We ran r2SCAN+rVV10 on caesium uranate in No. 139 and found that its mass per unit volume is 6.65 g cm⁻³, its decomposition energy (negative if stable) is -110 meV atom⁻¹ and its cohesion energy is 5.59 eV per atom. Experiment gives Cs2UO4 (I4/mmm) a density of 6.57 g/cm³ (ceramic, 298 K, theoretical density from X-ray lattice parameters, hot-pressed sample, powder XRD).
We ran r2SCAN+rVV10 on KMgBr2Cl in No. 63 and found that its V/N is 26.1 A^3/atom.
We ran PBEsol on Sc2Rh4PbBi in No. 123 and found that its V/N is 16.9 A^3/atom.
We ran r2SCAN+rVV10 on α-lead tin tetrafluoride in No. 129 and found that its E_f is -2.53 eV per atom.